Calculated properties

compound  case  theory  remark  O 1s binding energy shift without final-state effects, relative to the O average in the defect-free film [eV]  ΔEB(O 1s, initial state) with respect to the same site in the defect-free cell [eV]
amorphous phase of In-Ga-Zn-O with 3:2:1 cation stoichiometry  O atom (bonded to 2 In, 1 Ga and 1 Zn; 3.06 Å from the defect) at an O vacancy holding one H (charge -1; as H on metal; the missing O was bonded to 2 In and 2 Ga; nearest metals Ga at 1.6 Å, Ga at 1.7 Å, In at 2.5 Å, In at 2.9 Å and In at 3.5 Å)  r²SCAN  not checked against measurements; a learned potential made the glass; metals trap two of the electrons, and in HSE06 such forms are almost never as stable as charge +1; includes a lasting rearrangement of the glass; without the cell's charged background, about 0.2 eV higher per unit of positive charge; with the core hole its sign may differ  0.35  0.35
amorphous In-Zn oxide (In:Zn = 5:1)  O atom (bonded to 4 In; 2.80 Å from the defect) at an O vacancy (charge 0; the missing O was bonded to 3 In and 1 Zn; nearest metals In at 2.0 Å, In at 2.2 Å, In at 2.5 Å, Zn at 3.3 Å and In at 3.5 Å)  r²SCAN  not checked against measurements; a learned potential made the glass; it may ionize in a larger cell; with the core hole its sign may differ  0.57  0.13
amorphous In-Ga-Zn oxide (In:Ga:Zn = 2:1:3)  O atom (bonded to 2 In and 2 Zn; 3.34 Å from the defect) at an O vacancy holding two H (charge +2; as one H on metal and a hydroxyl; the missing O was bonded to 4 In; nearest metals In at 2.2 Å, In at 2.2 Å, In at 2.5 Å, Zn at 3.0 Å and In at 3.1 Å)  r²SCAN  not checked against measurements; a learned potential made the glass; includes a lasting rearrangement of the glass; without the cell's charged background, about 0.2 eV higher per unit of positive charge; with the core hole its sign may differ  -0.05  0.04
a-GaZnO (Ga:Zn = 2:1)  O atom (bonded to 3 Ga and 1 Zn; 3.74 Å from the defect) at an O vacancy holding two H (charge 0; as two H on metals; the missing O was bonded to 2 Ga and 1 Zn; nearest metals Ga at 1.7 Å, Ga at 1.9 Å, Zn at 2.0 Å, Zn at 3.0 Å and Ga at 3.1 Å)  r²SCAN  not checked against measurements; a learned potential made the glass; with the core hole its sign may differ  -0.21  -0.13